Computed values

Formula, Case, Functional, Remark, Result
"Lu–Pb pair (neutral atoms, isolated)", "lowest electronic state found, unrestricted calculation", scalar-relativistic PBE0, unlike r2SCAN's, difference between the numbers of majority- and minority-spin electrons at 0.7 Å 3; difference between the numbers of majority- and minority-spin electrons at 0.8 Å 3
an isolated pair of neutral La and Re atoms, "lowest electronic state found, spin-unrestricted", scalar-relativistic LDA, unlike r2SCAN's, difference between the numbers of majority- and minority-spin electrons at 0.7 Å 2; difference between the numbers of majority- and minority-spin electrons at 0.8 Å 2; difference between the numbers of majority- and minority-spin electrons at 1.8 Å 0.00
"Hf–Hg pair (neutral atoms, isolated)", "lowest electronic state found, unrestricted calculation", scalar-relativistic r2SCAN, -, difference between the numbers of majority- and minority-spin electrons at 1.6 Å 4; difference between the numbers of majority- and minority-spin electrons at 1.8 Å 4; difference between the numbers of majority- and minority-spin electrons at 2 Å 4; difference between the numbers of majority- and minority-spin electrons at 2.2 Å 2; difference between the numbers of majority- and minority-spin electrons at 2.4 Å 2; difference between the numbers of majority- and minority-spin electrons at 2.6 Å 2